## monoclinic hafnium(IV) oxide, complex formed by a H interstitial and a Ta-for-Hf substitution, net spin 1 μB at charge -1 and 2 μB at charge -2, in a metastable form at charge -1
r2SCAN results
remark: the pair isn't bound at some charges; from an extrapolated curve; such values missed their lab check
E_rel (q = -2, from the q = -1 geometry): 0.68 eV
HR factor, q = -2, starting at the q = -1 geometry: 16

## GaN (gallium mononitride) (P63mc, hexagonal), Be_Ga at a c-type screw threading dislocation, Burgers vector [0001], line along [0001], lowest core structure found, one defect per 10.4 Å of line
r2SCAN results
remark: this method missed its lab check in Si; the core shifts or is rebuilt, so it depends on the defects' spacing
defect–dislocation binding energy at EF = EV + 1.02 eV, positive for attraction: 1.87 eV
defect–dislocation binding energy at EF = EV + 2.25 eV, positive for attraction: 1.16 eV

## HNMe2 adsorbed on α-cristobalite SiO2(101) with 4.9 NH2 per nm², coverage 0.61 per nm², intact
rev-vdW-DF2//r2SCAN+rVV10 results
remark: not checked against measurements; the surface is metastable, as it has a lower form
adsorption energy E_ads (negative = exothermic): -0.51 eV

## gaseous Cr(CO)5(PH3), name: pentacarbonyl(phosphine)chromium
binary-encounter-Bethe (BEB) theory on Hartree-Fock orbitals with an ωB97M-V threshold results
remark: not checked against measurements; its ionization threshold is unsure
maximum total EI cross section: 20.5 Å²
electron impact energy at maximum σ_ion: 92 eV

## InGaZnO4 (indium gallium zinc oxide) (P2/m, monoclinic), complex formed by a W-for-In substitution and a Sn-for-In substitution, with its cations ordered, on the In site with 6 O neighbours at a mean 2.19 Å and the In site with 6 O neighbours at a mean 2.19 Å, net spin 1 μB at charge +3 and 2 μB at charge +2, in a metastable form at charge +3
r2SCAN results
remark: the pair isn't bound at some charges; such values missed their lab check
E_rel (q = +3, from the q = +2 geometry): 0.84 eV
HR factor, q = +3, starting at the q = +2 geometry: 20
ħΩ (charge +3, +3/+2 configuration coordinate): 36 meV
ħΩ (charge +2, +3/+2 configuration coordinate): 34 meV

## acid dissociation [Sn(C6H4O2)(OH)2(H2O)2] ⇌ [Sn(C6H4O2)(OH)3(H2O)]⁻ + H⁺ in water, ligand, in any protonation state: catecholate
r2SCAN-D4/SMD//B3LYP-D4 with no outer waters and a literature proton hydration energy results
remark: the same calculation in ωB97M-V/SMD missed its lab check; the method's mean absolute error on like measurements is 4.0 log units
acid ionization constant (pK_a) at 25 °C: 2.4

## otherwise H-saturated Si(110) surface, band of the O-H stretch of OH bonded to Si (one mode per cell) at the reacting site after the step H2O(g) → OH* + H* (at two bonded surface atoms (bare Si and bare Si)), 1.3 nm² cell
rev-vdW-DF2 results
remark: not checked against measurements; the product may have lower forms
out-of-plane IR intensity per cell: 0.3 km/mol

## DB_As + Cl (As back-bonded to 2 Ga and 1 In) near the Al2O3/In0.5Ga0.5As(110) interface, 1.0 Å into the In0.5Ga0.5As from interface 2, the lower (110) face of In0.5Ga0.5As against Al2O3
r2SCAN results
remark: one site in one model; the site was built around H, so may be tight; a lower structure may be missing; the passivant also bonds to other atoms; a nearby site is lower; a lower state of another sort isn't counted; not checked against measurements
energy change upon passivation, with atoms supplied by or released as Cl2 molecules and the Fermi energy at the center of the In0.5Ga0.5As bandgap (negative when exothermic): 0.18 eV
energy of passivation by HCl with release of 1/2 H2 (exothermic if negative), Fermi level at mid-gap of In0.5Ga0.5As: 1.15 eV

## AlN(10-10), with one NH2 on each top Al and one H on each top N, etch step *Al + *NH2 + HCl(g) + H2O(g) → *Al-Cl + H2O(g) + NH3(g) (HCl turning NH2 into NH3, with H2O as the proton's relay), 0.93 nm² cell
rev-vdW-DF2//r2SCAN+rVV10 results
remark: not checked against measurements
overall reaction energy (isolated reactants to isolated products): -0.88 eV
E(separated products) − E(separated reactants) at the best site found: -0.98 eV
reaction energy from separated reactants to adsorbed products: -1.72 eV
total desorption energy of the two gaseous products: 0.84 eV

## the reaction Mo(PhEt)2* → Mo(cyclo[C(CHCH3)CHCHCHCHCH])(PhEt)* + H* on Mo(321) precovered with 5.4 CO per nm², 1.67 nm² cell, PhEt: ethylbenzene
rev-vdW-DF2 results
remark: this method missed its lab check on clean surfaces' barriers; the barrier may be too low, as DFT didn't follow the whole path
transition-state energy relative to the gas-phase reactant: -3.48 eV
change in apparent activation energy relative to the clean surface, both measured from the gas phase: 1.85 eV

## zircon (ZrSiO4), complex formed by a Zr vacancy and a F-for-O substitution, charge -1, atom: F with 1 Si at 1.62 Å and 1 Zr at 2.45 Å, part of the defect
r2SCAN results
ground-state q_Bader(F): -0.84 e

## bare w-ZnO(10-10), ordered monolayer of the amine C8H19N (R-NH2 → RNH2*, R = octyl)
optB88-vdW on rev-vdW-DF2 geometries results
remark: this kind of calculation missed its lab check
surface density that minimises the energy per adsorbed molecule (2.98, 3.98 and 4.47 compared): 2.98 molecules/nm²

## (Be, Sn) co-doped layered hexagonal AlN with 16.7% Be and 16.7% Sn on the cation sites, layers held flat, stress-free, one quasi-random Al32Be8Sn8N48 cell
r2SCAN+rVV10 results
remark: not checked against measurements
unit-cell edge length a: 3.272 angstrom
lattice constant c: 4.433 angstrom

## Ru (elemental ruthenium) (P63/mmc, hexagonal), complex of two silicon atoms replacing two ruthenium atoms, 96-site supercell, 4.33 Å apart, on lattice sites 4.27 Å apart, sharing 3 host neighbours
PBEsol on rescaled r2SCAN geometries results
remark: the same calculation in r2SCAN missed its lab check on indium's pairs in Cu and Ag; the interaction reaches far, so further shells and periodic images may matter
Eb (positive if bound): -0.320 eV

## the aqueous oxidation of the Ge-H bond of Ge(GeH3)3-H (a cluster model of germanium) by H2SO5, 3 further explicit waters, etchant at 1 mol/L, its parts already together, one-step oxidation
ωB97M-V/SMD//B3LYP-D4 results
remark: this method missed its lab check; the change with temperature is unreliable; B3LYP-D4 and ωB97M-V disagree, so the saddle may be misplaced; probably too high, as this functional overestimates saddles with a long O-O bond; ωB97M-V's barriers for Ge and SiGe are far above those from measured etch rates
ΔG‡ at 80 °C (maximum rise in G from the reactants or any prior minimum): 124.6 kJ/mol
log10 k (Eyring, per bond, k in s⁻¹, 80 °C, 1 M preassociated etchant): -5.6
ΔG‡ at 130 °C (maximum rise in G from the reactants or any prior minimum): 133.3 kJ/mol
log10 k (Eyring, per bond, k in s⁻¹, 130 °C, 1 M preassociated etchant): -4.3

## a-InZnO (In:Zn = 5:1), Zn atom (neighbours O at 1.96 and 1.97 Å; H at 1.64 Å; nearest metal Zn at 2.73 Å; 1.47 Å from the defect) at an O vacancy with one H 2.3 Å away (charge -1; as H on metal; the missing O was bonded to 1 In and 2 Zn; the metals nearest to the vacant site are Zn at 1.5 Å, Zn at 1.6 Å, In at 1.8 Å, In at 3.0 Å and In at 3.7 Å)
r2SCAN results
remark: not checked against measurements; a learned potential made the glass; it may ionize in a larger cell; metals trap two of the electrons, and in HSE06 such forms are almost never as stable as charge +1; without the cell's charged background, about 0.2 eV higher per unit of positive charge; with the core hole its sign may differ
initial-state contribution to the Zn 1s binding energy shift from the average over Zn atoms in the defect-free film: 0.96 eV
initial-state Zn 1s core-level shift (CLS) from the same atom's binding energy in the pristine structure: 0.93 eV